With Stillinger-Weber (force field), we obtain for CdZnSeTe in R3m (remark: without LO-TO splitting) a highest zone-center phonon frequency of 297 cm⁻¹. Calculations on HfNbS4 in P-4m2 with PBEsol yield a density of 5.899 g/cm³, a mean distance to the nearest neighbour of 2.488 Å, a lattice constant a of 4.274 Å, a lattice constant c of 6.157 Å and a mean distance from the S site to its first shell of neighbours of 2.827 Å. In experiments on RbBr (Fm-3m), the band gap is 7.4 eV (rocksalt). With GW (G0W0@PBE), we obtain for NaCl-type RbBr a calculated band gap of 6.87 eV. With rVV10, we obtain for trigonal ordered MoS0.5Se1.5 in P-3m1 a volume of 20.6 Å³ per atom.